{"formula": "ThCd3", "sg": "P6_3/mmc, no. 194", "xc": "r²SCAN", "theoretical E_g [eV]": 0.00}